{"compound": "Si(001)-2×1 surface without adsorbates", "system": "band of the Si-O stretch of OH bonded to Si (mixed with the motion of the slab's own bonds; bend of OH bonded to Si; the higher in wavenumber of 2 such; one mode per cell) at the reacting site after the step H2O(g) → OH* + H* (at the two atoms of one dimer (bare Si and bare Si)), computational cell 2.4 nm² in area", "method": "PBEsol", "remark": "not checked against measurements; the product may have lower forms", "infrared band strength per cell for out-of-plane polarisation [km/mol]": 1.2}
{"compound": "amorphous SiO2 with 4.1 OH per nm²", "system": "band of the bend of OH bonded to Si (mixed with the motion of the slab's own bonds; Si-O stretch of OH bonded to Si; the 3rd highest in wavenumber of 4 such; one mode per cell) at the reacting site before the step O-H* + Hf(NEtMe)4 → O-Hf(NEtMe)3* + HNEtMe, 1.5 nm² cell", "method": "rev-vdW-DF2", "remark": "not checked against measurements; one small patch, and a learned potential made the glass; less sure, as it couples to atoms that were held", "infrared band strength per cell for out-of-plane polarisation [km/mol]": 62}
{"compound": "β-Si3N4(0001) with 6.0 NH2/nm² and 6.0 NH/nm²", "system": "band of the antisymmetric N-H stretch of hydrogen-bonded NH2 bonded to Si (the higher in wavenumber of 2 such; one mode per cell) at the reacting site after the step N-MoF5* + NH3 → N-MoF4(NH2)* + HF (earlier: MoF6 binds at N-H and loses F as HF; one surface proton had also moved), computational cell 1.5 nm² in area", "method": "PBEsol", "remark": "not checked against measurements; the product may have lower forms; rough, from few k-points", "total in-plane IR intensity per cell (both components added) [km/mol]": 130}
{"compound": "hydroxylated monoclinic HfO2(-111), with 2.3 terminal OH and 2.3 bridging OH per nm²", "system": "band of the bend of OH bonded to two Hf (the 5th highest in wavenumber of 5 such; one mode per cell) at the reacting site after the step O-H* + HfI4 → O-HfI3* + HI, 1.3 nm² cell", "method": "rev-vdW-DF2", "remark": "not checked against measurements; the product may have lower forms", "infrared band strength per cell for out-of-plane polarisation [km/mol]": 2.2}